Computed values

Compound & Space group & Functional & Remark & Mixing energy relative to In$_{5}$GaP$_{6}$ and In$_{5}$GaAs$_{6}$ in the Pm structure [meV/atom] \\
\hline
In5GaAs3P3 & Pm & PBEsol+D3(BJ) & doubtful: it includes the strain energy of another functional's geometry & 5.196 \\